Computed values

When Br substituting for Se (Br_Se) (site 1 of 4) in a sheet of Hf3TiSe8 (sublattice concentration 1/24) is calculated with DFT-PBE, the electron work function is 5.09 eV. When a (010) slab of orthorhombic PdNiGe2 in Pmc21 (6.0 Å thick film) is calculated with DFT (r2SCAN), the electron work function is 4.25 eV. We ran PBEsol+D3 on a (110) slab of alpha-ThSi2-type SrSi2 (7.8 Å thick film) and found that its electron work function is 3.37 eV. When a 2D sheet of rhombohedral Pt2STe in R3m (2-layer stack) is calculated with DFT (LDA) (remark: doubtful), the electron work function is 4.77 eV. We ran DFT-PBE on a (010) slab of monoclinic CoPdNi2 in C2/m (5.2 Å thick film) and found that its electron work function is 4.48 eV. When a 2D sheet of monoclinic HfZrNbS6 in Cm (1L) is calculated with PBE+D3(BJ), the electron work function is 5.43 eV. We ran DFT-PBEsol on a (001) slab of epsilon-FeSi in P213 (8.9 Å thick film) (remark: doubtful) and found that its electron work function is 4.64 eV. We ran RPBE on a (100) slab of tetragonal HfSiTe in P4/nmm (3.7 Å thick film) and found that its electron work function is 4.20 eV. We ran DFT-PBEsol on the (100) surface of CoAuGeSi in Pmn21 (5.4 Å film) and found that its electron work function is 4.60 eV. When a (10-10) slab of trigonal CoNi2Al3 in P-3m1 (14.0 Å thick film) is calculated with DFT (r2SCAN), the electron work function is 4.46 eV. When a (11-20) slab of trigonal VSiC2 in P3m1 (6.3 Å thick film) is calculated with DFT-PBE, the electron work function is 4.36 eV. We ran DFT-PBE on a (100) slab of orthorhombic Pd2GeSi in Pmn21 (6.9 Å thick film) and found that its electron work function is 4.46 eV.